Calculated properties

AsCsP2Zn4 in P4/mmm, no. 123 by HSE -> formation energy -0.39 eV per atom
EuHO4Ti in C2/m, no. 12 by r²SCAN -> formation energy -2.81 eV per atom
LiCuGa2Te4 in I-42m by r2SCAN+rVV10 -> formation energy -0.49 eV per atom
As3LuY2 in P-3m1, no. 164 by r²SCAN -> formation energy -1.77 eV per atom
CoRe in Pmma, no. 51 by r²SCAN -> formation energy 0.03 eV per atom
K2MgS4Si in I-42m, no. 121 by r2SCAN+rVV10 -> formation energy -1.38 eV per atom
C5TiW4 in P6_3/mmc, no. 194, without spin polarization by GGA-PBE -> formation energy -0.20 eV per atom
calcium metaborate in P2_1/c, no. 14 by r²SCAN -> formation energy -2.91 eV per atom [expt.: CaB2O4 (Pbcn): formation enthalpy -2030.9 kJ/mol, or -3.007 eV/atom (single crystal, 298 K)]